Simulation summary

Formula, System, Theory, Remark, Electric quadrupole coupling constant C_Q of the O-17 nucleus [MHz]
low-density amorphous structure of InGaZnO4 at 5.53 grams per cubic centimetre, "O atom (bonded to 1 In, 1 Ga and 1 Zn; 3.28 Å from the defect) at an O vacancy holding one H (charge +1; as H on metal; the missing O was bonded to 3 In and 1 Ga; nearest metals Ga at 1.9 Å, In at 2.3 Å, In at 2.4 Å, In at 2.5 Å and In at 3.0 Å)", HSE06 on r2SCAN geometries, such values missed their lab check; a learned potential made the glass, 4.26